r2SCAN+rVV10 gives LiSrBr2Cl (space group Pnma) a mass per unit volume of 3.83 g/cm3, a formation energy with respect to competing phases of 11 meV/atom and a cohesive energy per atom of 3.88 eV/atom.
PBE gives ScIrAs (space group P-62m, hexagonal) a formation energy of -1.0 eV/atom.
vdW-DF3-opt2 gives FeOCl-type TiNI a magnetization M of 0.0 μB per atom.
r2SCAN gives Lu2O2S (space group P-3m1) a formation energy of -3.5 eV/atom.